| crystal | symmetry | functional | B0 [GPa] |
|---|---|---|---|
| Zn6Ga2AlBN8 | P1 | PET-OMAD-S+D3(BJ) (machine-learned potential) | 104 |
| TaMoN2 | P63/mmc | PET-OMAD-S (machine-learned potential) | 334 |